| compound | space group | system | experiment | functional | remark | electron affinity (EA) [eV] |
|---|---|---|---|---|---|---|
| ZrSSe | P3m1 | sheet, 2 layers | - | LDA | doubtful | 5.57 |
| LiI | Fm-3m | (110) surface, 6.3 Å film | LiI (Fm-3m): electron affinity = 1.4 eV | LDA | - | 2.57 |
| TiSiC$_2$(11$\bar{2}$0) surface | P6$_3$mc | 4.8 Å slab | - | PBE | - | 4.07 |
| In$_4$GaAs$_2$Sb$_3$(010) surface | Cm | 4.4 Å slab | - | HSE06 | - | 3.48 |
| WTe2 | R3m | sheet, 3 layers | - | rVV10 | doubtful | 3.95 |
| SnSiS$_2$Se$_2$ | Pm | freestanding sheet, 1L | - | revPBE+D3(BJ) | doubtful | 5.34 |
| ordered Si$_{0.5}$Ge$_{0.5}$(001) surface | C2/m | H-passivated thin film, t = 13.4 Å | - | r2SCAN | - | 3.68 |
| chalcopyrite silver indium telluride(110) surface | - | 9.0 Å slab | - | HSE06@PBE | - | 3.72 |
| CdI2-type tin diselenide | - | freestanding sheet, 5 monolayers | SnSe2 (P-3m1): electron affinity = 5.18 eV (n-type) | RPBE+D3 | - | 5.35 |
| YSc$_2$AlN$_4$(11$\bar{2}$0) surface | R3m | 4.8 Å slab | - | LDA | - | 2.70 |
| GaAl2As3 | P3m1 | (11-20) surface, 4.0 Å film | - | HSE06@PBE | - | 3.42 |
| Janus SnSSe | P3m1 | freestanding sheet, 1L | - | LDA | doubtful | 5.70 |
| cubic magnesium stannide(111) surface | - | 3.9 Å slab | - | optB88-vdW | - | 3.18 |
| wurtzite CdTe | P63mc | (10-10) surface, 16.2 Å film | CdTe (F-43m): electron affinity = 4.28 eV (p-type) | AM05 | - | 4.12 |
| Ge2Si | Pmn21 | (100) surface, 5.9 Å film, hydrogen-capped | - | LDA | - | 3.37 |
| CSi$_3$(11$\bar{2}$0) surface | P3m1 | 6.8 Å slab | - | PBE | - | 4.53 |
| rutile germanium dioxide(001) surface | P4$_2$/mnm | 4.3 Å slab | - | PBEsol | - | 6.34 |
| silver copper sulfide(100) surface | Cmcm | 3.9 Å slab | - | PBEsol | - | 3.02 |
| ordered PbS$_{0.5}$Se$_{0.5}$(11$\bar{2}$0) surface | R$\bar{3}$m | 8.5 Å slab | - | PBEsol | - | 3.54 |
| chalcopyrite MgSnAs$_2$(110) surface | - | 4.3 Å slab | - | PBEsol+D3(BJ) | - | 4.17 |
| MgZnTe2 | P3m1 | (11-20) surface, 8.8 Å film | - | PBEsol | - | 3.38 |
| zincite (zinc oxide) | - | (10$\bar{1}$0) slab, 5.6 Å slab | electron affinity = 4.6 eV (single crystal, (10-10) face, sputtered and annealed, extrapolated to time zero after annealing, ARUPS) | PW91 | - | 4.61 |
| silver gallium oxide(11$\bar{2}$0) surface | P3m1 | 6.2 Å slab | - | LDA | - | 5.50 |
| AlBN$_2$(11$\bar{2}$0) surface | P3m1 | 7.1 Å slab | - | PBEsol | - | 2.54 |